First-principles data

trigonal MgCo6Si4Ge2 (P3m1, no. 156), +2% biaxial strain in the (0001) plane / SevenNet-l3i5 (machine-learned potential) / strain-induced change in total energy: 9.390 meV per atom / half-trace of the in-plane stress tensor (compression negative): 5.827 GPa
rhombohedral BiSbS3 (R3m, no. 160) / LDA / arithmetic mean of the Voigt and Reuss shear moduli: 30.73 GPa / aggregate Young's modulus Y (VRH): 75.94 GPa / second-order elastic constant C11: 110.8 GPa / second-order elastic constant C12: 32.07 GPa / second-order elastic constant C13: 29.02 GPa / second-order elastic constant C33: 54.67 GPa
orthorhombic NaCaNi2F7 (Imma, no. 74) / r²SCAN / maximum spin magnetic moment on a single atom: 1.760 μ_B
fluorite-type PtAl2 (Fm-3m) / WC (remark: without LO-TO splitting) / maximum zone-center phonon frequency (no LO-TO splitting): 298 cm-1
hexagonal BeSc2P2S (P-6m2, no. 187) / SCAN / effective mass of electrons: 0.64 mₑ
BaSrHf2O6 (Cmmm), +1.5% uniaxial strain along [100] / HSE06@PBE / calculated minimum vertical band gap: 5.558 eV
InAlHf2O6 (P4/mmm) / r²SCAN / ρ: 7.501 g/cm³ / mean nearest-neighbour distance: 2.153 Å / lattice parameter along the a axis: 4.037 Å / lattice constant c: 8.080 Å / ⟨d_NN⟩ (In site, 20-fold coordination): 3.263 Å
cubic perovskite caesium calcium chloride, +1.5% biaxial strain in the (110) plane / GW (G0W0 from PBE) / calculated minimum vertical band gap: 7.936 eV